DFT results

We ran r²SCAN on Cs2PdTeO6 [No. 164] and found that its elastic tensor component C33 is 242.8 GPa, its elastic tensor component C44 is 3.30 GPa and its polycrystalline Poisson's ratio ν (Hill average) is 0.326. We ran r²SCAN on Pt2Pd2Co5 [No. 12] and found that its total magnetic moment per atom is 1.3 μB/atom. When NaYSSe [No. 160] (strained +4.5% in shear between [0001] and [1-100]) is calculated with r²SCAN, the theoretical minimum direct band gap is 3.233 eV. We ran MACE-MPA-0+D3(BJ) (machine-learned potential) on 1T-hafnium diselenide (+3% uniaxial strain parallel to [0001]) and found that its volume is 25 Å^3/atom. When H4NI [No. 129] is calculated with HSE06+D3(BJ), the theoretical E_gap is 4.8 eV. We ran GFN1-xTB (tight binding) on B4NP2As [No. 156] and found that its volume is 11 Å^3/atom. When NiCo2Ge2 [No. 127] is calculated with GAM, the DOS within ~0.2 eV of EF is 0.774 states/eV per atom. We ran MACE-MPA-0 (machine-learned potential) on Cd2ZnSe2Te [P3m1] and found that its volume is 30 Å^3/atom. We ran r2SCAN+SOC on MgNb2Pt4Zn [No. 166] and found that its DOS within ~0.2 eV of EF is 0.646 states/eV per atom. When Sr2LuBiO6 [No. 12] is calculated with GGA-PBEsol, the lowest optical-branch frequency at the BZ center (negative for an imaginary mode) is 66.30 cm^-1, the average ε∞ is 4.961 and the directionally averaged long-wavelength refractive index is 2.227. When CrCu2 [No. 139] is calculated with rev-vdW-DF2 (remark: doubtful: it includes the strain energy of another functional's geometry), the E_f is 0.4 eV per atom. We ran r²SCAN on Nb [Fd-3m] and found that its bulk elastic modulus is 178 GPa. As measured, Nb (bcc, Im-3m) has a bulk modulus of 170.7 GPa (298 K).